DFT results

HI adsorbed on Mo(110) precovered with 2.3 acac per nm², 1.75 nm² cell, acac: acetylacetonate by rev-vdW-DF2 (remark: the layer has a lower arrangement that the search missed) -> shortest I–Mo bond length between adsorbate and surface 2.89 angstrom, I–H bond length in the adsorbate 1.71 angstrom